First-principles data

## product complex of the gas-phase reaction Mo(N(CH3)2)4 + cyclo[NHSiH2NHSiH2] → Mo(cyclo[NSiH2NHSiH2])(N(CH3)2)3 + HN(CH3)2, singlet; second reactant: a molecular model of a silazane ring of two Si; surface modeled: silicon nitride
ωB97X-D3(BJ) results
N-Si distance (additional bond between the two reactants): 2.24 Å
N-Si Mayer bond order (additional bond between the two reactants): 0.37
total Hirshfeld charge on the first reactant's atoms: 0.35 e